## ordered SnSi<sub>1.5</sub>Ge<sub>0.5</sub>C<sub>2</sub> in #156
DFT-PBE results
density of states within about 0.2 eV of the Fermi level: 0.111 states/eV per atom